We ran r²SCAN+rVV10 on LaAg3Cl6 [R-3] and found that its electron mass (in the ab plane) is 0.53 m_e and its electron mass (along c) is 0.52 m_e.
When YAgBi2S5 [Cmc21, orthorhombic] is calculated with r²SCAN+rVV10, the electron mass (along a) is 0.18 m_e, the electron mass (along b) is 0.41 m_e and the electron mass (along c) is 0.76 m_e.
We ran r²SCAN+rVV10 on IrSe2 [P-1, triclinic] and found that its electron mass (at 17° from [1−10]) is 1.0 m_e, its electron mass (at 23° from the normal to the bc plane) is 1.7 m_e and its electron mass (at 13° from the normal to the ab plane) is 2.0 m_e.
We ran r²SCAN+U on Sr2PbNiO5 [Cmc21, orthorhombic] and found that its electron mass (along b) is 0.38 m_e, its electron mass (along a) is 0.42 m_e and its electron mass (along c) is 0.46 m_e.